{"formula": "SiH₃CH₃(ads) → SiH₂CH₃(ads) + H(ads) on C54 TiSi₂(111) (Si termination, CH₃ precoverage 10.3 nm⁻²)", "case": "1.36 nm² surface supercell", "xc": "optB88-vdW//rev-vdW-DF2", "remark": "the same calculation in rev-vdW-DF2 missed its lab check on clean surfaces' barriers; the layer has a lower arrangement that the search missed; the barrier may be too high, as the path starts above the reactants' lowest state; the surface itself rearranges; counts from the reactant's rearranged layer; may include a further rebuilding of the surface", "Ea,app (from the gas-phase reactant) [eV]": 2.08}
{"formula": "hydroxylated m-HfO₂(1̄11) (2.3 terminal OH and 2.3 μ-OH per nm²)", "case": "band of the bend of OH bonded to two Hf (the 3rd highest in wavenumber of 4 such; one mode per cell) at the reacting site after the step O-H* + SiCl4 → O-SiCl3* + HCl, 1.3 nm² supercell", "xc": "r²SCAN+rVV10", "remark": "such values missed their lab check in r2SCAN+rVV10; the product may have lower forms; less sure, as it couples to atoms that were held", "harmonic frequency [cm^-1]": 821, "harmonic wavenumber with deuterium substituted for hydrogen [cm^-1]": 599}
{"formula": "the aqueous cleavage of the B-O bond of B(OH)2-OSi(OH)3 (a cluster model of borosilicate glass) by HF", "case": "6 further explicit waters, etchant at 1 mol/L, an alternative to the lowest path found, associative path", "xc": "r²SCAN-D4/SMD//B3LYP-D4", "remark": "this method missed its lab check", "free energy of activation ΔG_act (25 °C, max. rise from reactants or any prior minimum) [kJ/mol]": 36.1}
{"formula": "gaseous AlCl2(OPh)", "case": "name: dichloro(phenoxo)aluminium", "xc": "G0W0@ωB97X-D3(BJ)//ωB97X-D3(BJ)", "remark": "not checked against measurements", "BE of occupied level 14 (levels counted from the highest, degeneracies grouped) [eV]": 16.7, "BE of occupied level 15 (levels counted from the highest, degeneracies grouped) [eV]": 18.0, "BE of occupied level 16 (levels counted from the highest, degeneracies grouped) [eV]": 19.8, "BE of occupied level 17 (levels counted from the highest, degeneracies grouped) [eV]": 20.1, "BE of occupied level 18 (levels counted from the highest, degeneracies grouped) [eV]": 23.5, "BE of occupied level 19 (levels counted from the highest, degeneracies grouped) [eV]": 25.4}
{"formula": "cuprite (cuprous oxide)", "case": "interstitial hydrogen atom (Hᵢ), total magnetic moment 1 μB for q = 0 and 0 μB for q = -1, metastable configuration at q = 0", "xc": "HISS", "remark": "one vibration describes it poorly; such values missed their lab check", "Huang–Rhys factor S for relaxation in charge state 0 from the geometry of charge state -1": 27, "effective phonon energy at charge 0, 0/-1 configuration coordinate [meV]": 17, "Huang–Rhys factor S for relaxation in charge state -1 from the geometry of charge state 0": 20, "effective phonon energy at charge -1, 0/-1 configuration coordinate [meV]": 17, "free-to-bound emission linewidth at 0 K (electron capture in charge state 0) [eV]": 0.15, "emission linewidth at 0 K for hole capture by the -1 charge state [eV]": 0.16}
{"formula": "a shorted capacitor of polar (Pca21) Hf0.5Zr0.5O2 (111) between Pt(111) electrodes", "case": "6 cation planes thick, ordered alloy, fcc Pt strained to fit the film, abrupt single-domain model, polarization counted from cubic fluorite, with Si in place of all the outermost cations at its top interface, polarized away from the top interface, at the interface that the polarization points toward", "xc": "r²SCAN+rVV10", "remark": "not checked against measurements; an electrode reconstructed; the film became distorted at an interface", "distance along the interface normal from the film's last cations to the 1st electrode layer [Å]": 2.81, "first-layer buckling of the electrode [Å]": 0.27, "σ_Bader (electrode half next to the interface) [e/nm²]": -1.21, "mean Bader charge on the outermost oxygen atoms of the film [e]": -1.23, "signed distance from the film's outermost cation plane to its outermost oxygen atom (outward positive) [Å]": 0.86}
{"formula": "a-In-Zn-O (cation ratio In:Zn = 1:3)", "case": "In atom (with a share of the trapped electrons; neighbours O at 2.20, 2.25, 2.26, 2.27 and 2.38 Å; nearest metal Zn at 2.72 Å; 2.13 Å from the defect) at an O vacancy with one H 3.5 Å away (charge -1; as H on metal; the missing O was bonded to 1 In and 3 Zn; the metals nearest to the vacant site are Zn at 1.5 Å, Zn at 2.0 Å, Zn at 2.1 Å, In at 2.1 Å and In at 3.5 Å)", "xc": "r²SCAN", "remark": "a learned potential made the glass; it may ionize in a larger cell; metals trap two of the electrons, and in HSE06 such forms are almost never as stable as charge +1", "change in atomic-sphere s occupancy Δns (same atom, with the defect minus without)": 0.08}
{"formula": "shorted capacitor of wurtzite Al0.67Sc0.33N (0001) on Ti-ended TiN(111) and under W(110)", "case": "8 cation planes thick, ordered alloy with zigzag chains of the rarer cation, rock-salt TiN and bcc W strained to fit the film, abrupt single-domain model, polarized toward the top interface, planes counted from the interface that the polarization points away from", "xc": "r²SCAN+rVV10", "remark": "not checked against measurements; the bottom electrode is strained by up to 5.6%", "electronic density of states D(EF) in cation layer 7 [per eV per cation]": 0.010, "electronic density of states D(EF) in cation layer 8 [per eV per cation]": 0.047}
{"formula": "SiH(N(CH₃)₂)3(g) + SiH₂Cl₂(g) → SiHCl(N(CH₃)₂)2(g) + SiH₂ClN(CH₃)₂(g)", "xc": "ωB97X-D3(BJ)", "ΔS‡(298 K, 1 bar) relative to separated reactants on the singlet surface [J/(mol K)]": -200.9, "ZPE contribution to ΔH‡ relative to the separated reactants on the singlet surface [kJ/mol]": 11.7}
{"formula": "IM3 of Si–N bond cleavage by F⁻(aq), SiF₃–N(CH₃)₂ model cluster of SiCN", "case": "3 further explicit waters, etchant at 1 mol/L, associative path; at this point: adduct", "xc": "ωB97M-V/SMD//B3LYP-D4", "Wiberg bond index (WBI) for the Si-N bond to the departing group": 0.39, "intrinsic atomic orbital partial charge on the central silicon atom [e]": 1.95, "IAO partial charge of the leaving nitrogen atom [e]": -0.47, "bond order (Wiberg) of the new Si–O linkage": 0.57}
{"formula": "bixbyite In2O3", "sg": "Ia-3", "case": "Mg on In's site next to a vacancy of In, on the In site with 6 O neighbours at a mean 2.18 Å and the In site with 6 O neighbours at a mean 2.19 Å, net spin 4 μB at charge +2 and 3 μB at charge +1", "xc": "HSE06 + one-dimensional multiphonon theory", "remark": "the same atoms are lower as another defect; the host also self-traps holes; from an extrapolated curve; the repulsion is overstated; such values missed their lab check badly, and real capture can be far faster", "direct multiphonon-emission cross section for valence-band hole capture at room temperature, q = +1 [cm²]": 2.3e-22, "direct multiphonon-emission cross section for valence-band hole capture at 150 K, q = +1 [cm²]": 2.1e-24, "direct multiphonon-emission cross section for valence-band hole capture at 450 K, q = +1 [cm²]": 2.1e-21, "direct multiphonon hole capture coefficient at room temperature for the defect in charge state +1 [cm³/s]": 1.2e-15, "activation energy of the hole capture cross section near 300 K for charge state +1 [eV]": 0.15}
{"formula": "AlN(0001), with OH on three in four of the top Al atoms and H2O on the rest", "case": "surface O atom (bonded to H and Al, and to Hf of the adsorbate; donating an H bond to O; 0.1 Å above the adsorbate-free surface's top heavy atom) beside intact adsorbed Hf(NMe2)4, coverage 1.00 per nm²", "xc": "HSE06 ΔSCF on r²SCAN+rVV10 geometries", "remark": "its lab check passed, but had no case like this; the slab has an unscreened polarization field; the surface is metastable, as it has a lower form; the slab's own field lowers the top's lines by roughly 0.55 eV against the substrate's; at best metastable, as a reacted form is lower", "O 1s core-level binding energy (CLBE, from the surface's pre-adsorption vacuum level, aligned to one measured peak) [eV]": 536.14}
{"formula": "amorphous Al2O3 on bixbyite In2O3(001)", "case": "O atom (bonded to 3 Al at 1.82 to 1.93 Å; 2.8 Å from the defect's centre; 4.6 Å into the amorphous Al2O3 from the interface) at an O vacancy (charge 0; 1.9 Å into the amorphous Al2O3 from the interface) in a stack", "xc": "HSE06 ΔSCF", "remark": "atoms' shifts narrowly missed their lab check; one small model of the interface", "EB(O 1s, with defect) − EB(O 1s, same atom without defect) [eV]": -0.03}
{"formula": "β-Si3N4(0001) with 6.0 NH2 and 6.0 NH per nm²", "case": "Cl atom (in Cl3H3N2W; bonded to W; one of 3 alike) of the adsorbed product of the step N-WCl4* + N2H4 → N-WCl3(NHNH2)* + HCl (earlier: WCl5 binds at N-H and loses Cl as HCl), coverage 0.67 per nm²", "xc": "PBEsol ΔSCF on r²SCAN+rVV10 geometries", "remark": "its lab check passed, but had no case like this; the product may have lower forms", "Cl 2p3/2 core-level binding energy (CLBE, from the surface's pre-adsorption vacuum level, aligned to one measured peak) [eV]": 202.22}
{"formula": "silanol-terminated SiO₂ (α-cristobalite, (101) face) with 4.9 single ≡Si–OH sites per nm²", "case": "Al atom (bonded to 3 N, and to O of the surface) of intact adsorbed Al(NEt2)3, surface coverage 0.61 nm⁻²", "xc": "HSE06 ΔSCF on r²SCAN+rVV10 geometries", "remark": "not checked against measurements; at best metastable, as a reacted form is lower", "core-level Al 2p3/2 binding-energy shift (relative to Al bonded to 3 N in gaseous Al(NEt2)3) [eV]": 0.52}
{"formula": "gas-phase reaction Al(N(CH₃)₂)3 + F → Al(CH₃NCH₂)(N(CH₃)₂)2 + HF", "xc": "ωB97X-D3(BJ)", "C–H bond distance (reacting bond, first reactant) [Å]": 1.11, "Mayer bond order of the reacting C-H bond in the first reactant": 0.95, "Hirshfeld partial charge on the Al atom of the first reactant [e]": 0.58, "Hirshfeld charge q(C) at the first reactant's reaction site [e]": -0.07}
{"formula": "a-InGaZnO₄ terminated by OH at an areal density of 6.9 nm⁻²", "case": "band of the umbrella of CH3 bonded to Si (2 modes per cell) at the reacting site before the step O-H* + O-SiMe2(NMe2)* → (O)2SiMe2* + HNMe2 (earlier: SiMe2(NMe2)2 binds at O-H and loses NMe2 as HNMe2), 1.2 nm² supercell", "xc": "r²SCAN+rVV10", "remark": "such values missed their lab check in r2SCAN+rVV10; one small patch, and a learned potential made the glass", "harmonic wavenumber of the lowest mode in the band [cm^-1]": 1263, "harmonic wavenumber of the highest mode in the band [cm^-1]": 1270, "harmonic wavenumber ν̃ probed by a surface-normal electric field [cm^-1]": 1263, "harmonic wavenumber for an electric field parallel to the surface [cm^-1]": 1270}
{"formula": "ruthenium dioxide (RuO₂)", "sg": "#136", "case": "one F atom captured by the Ru monovacancy, F at Ru vacancy, 2 Ru and 2 O neighbours, host O displaced off lattice sites, vacancy formation included, F₂ gas and elemental Ru references", "xc": "RPBE on rescaled r²SCAN geometries", "remark": "not checked against measurements; run without spin, though r2SCAN would give the crystal moments", "dissolution energy neglecting zero-point vibrations [eV]": 2.63, "heat of solution with the ZPE correction calculated in r2SCAN [eV]": 2.66}
{"formula": "4H-SiC", "sg": "P63mc", "case": "Ti on Si's site next to interstitial C, 4H polytype, charge -1, spin 1/2, on the quasi-cubic site of Si, about Cs symmetry, nucleus: Si with 4 C at 1.85 to 1.90 Å, 2.89 Å from the atom with the most spin, mean of 2 alike", "xc": "HSE06", "remark": "the isotropic part lacks core polarization", "²⁹Si a_iso [MHz]": -21.1, "anisotropic part b of the silicon-29 hyperfine interaction (where A∥ = a + 2b) [MHz]": -0.70}
{"formula": "a-InGaZnO (In:Ga:Zn = 1:4:1)", "case": "O atom (bonded to 3 Ga; 2.87 Å from the defect) at an O vacancy (charge +2; the missing O was bonded to 3 Ga; nearest metals Ga at 2.4 Å, Ga at 2.7 Å, Ga at 2.9 Å, Ga at 3.3 Å and Ga at 3.5 Å)", "xc": "r²SCAN", "remark": "such values missed their lab check; a learned potential made the glass", "¹⁷O NMR quadrupolar coupling parameter C_Q [MHz]": 4.55, "electric field gradient asymmetry parameter": 0.39}
{"formula": "bilayer of GaSe-type GaInS2 (S-In-Ga-S from the bottom) on GaSe in AbbA CbbC stacking", "case": "stacking sequence read from the bottom up, capital letters denote anions, lattice-matched by strain", "xc": "optB86b-vdW", "remark": "not checked against measurements; sensitive to the choice of valence shells", "ΔE relative to AbbA BaaB stacking [meV per unit cell]": -0.56, "interlayer gap Δz between the interfacial atomic planes [Å]": 3.078}
{"formula": "initially bare Mo(110), then modified (added Br: 1.2 per nm²)", "case": "recoil ejection of Br from the surface, kick along the outward normal to the Br atom, which has 3 Br-Mo bonds to the surface and is outermost, 0.84 nm² cell at 0 K", "xc": "r²SCAN", "average Br-Mo bond length to the surface before the kick [Å]": 2.70, "net Bader charge of the kicked bromine atom prior to recoil [e]": -0.53, "mean Bader charge ⟨q_Mo⟩ of its bonding partners before the recoil [e]": 0.08}
{"formula": "amorphous In-Ga-Zn oxide (In:Ga:Zn = 2:1:3)", "case": "O atom (neighbours Zn at 1.97 Å (which has 4 O), In at 2.03 Å (5 O), In at 2.13 Å (6 O)), defect-free, quenched sample 6, 1 eV broadening, energy scale calibrated to ZnO's measured peak", "xc": "r²SCAN with a full core hole", "remark": "such values missed their lab check; a learned potential made the glass", "photon energy at which the O K-edge absorption cross section first reaches 0.25 Mb [eV]": 531.23, "normalized first moment of the O K-edge XAS spectrum over 528–548 eV [eV]": 538.41, "energy position of peak 1 of 2 in the O K-edge X-ray absorption near-edge structure [eV]": 533.9, "O K-edge photoabsorption peak location (no. 2 of 2) [eV]": 539.3}
{"formula": "gaseous HfCl(NH2)3", "case": "name: triamidochlorohafnium", "xc": "G0W0@ωB97X-D3(BJ)//ωB97X-D3(BJ)", "remark": "not checked against measurements", "BE of occupied level 1 (levels counted from the highest, degeneracies grouped) [eV]": 9.7, "BE of occupied level 2 (levels counted from the highest, degeneracies grouped) [eV]": 9.9, "BE of occupied level 3 (levels counted from the highest, degeneracies grouped) [eV]": 11.4, "BE of occupied level 4 (levels counted from the highest, degeneracies grouped) [eV]": 12.2, "BE of occupied level 5 (levels counted from the highest, degeneracies grouped) [eV]": 13.0, "BE of occupied level 6 (levels counted from the highest, degeneracies grouped) [eV]": 13.7}